r2SCAN+rVV10 predicts that Si4O5(BO3)2 (P1, no. 1) has a mean atomic volume of 12 Å³/atom.